YScMg6 (P4/mmm, No. 123) by r2SCAN → modulus of rigidity (G) 18.2 GPa, Young's modulus of elasticity 47.9 GPa, lateral contraction ratio ν 0.32, mass density 2.41 g/cc, B 43.3 GPa, A_U 11
BaCo2(PO4)2 (P-3, No. 147) by r2SCAN+U → modulus of rigidity (G) 20.9 GPa, Young's modulus of elasticity 57.6 GPa, lateral contraction ratio ν 0.38, mass density 3.69 g/cc, B 78.0 GPa, A_U 0.70
Ti4ZnSnC2 (P-6m2) by r2SCAN → modulus of rigidity (G) 95.1 GPa, Young's modulus of elasticity 232 GPa, lateral contraction ratio ν 0.22, mass density 5.80 g/cc, B 139 GPa, A_U 0.16
Zr5Sb3As (P6_3/mcm, No. 193) by r2SCAN → modulus of rigidity (G) 56.8 GPa, Young's modulus of elasticity 147 GPa, lateral contraction ratio ν 0.29, mass density 7.76 g/cc, B 117 GPa, A_U 0.13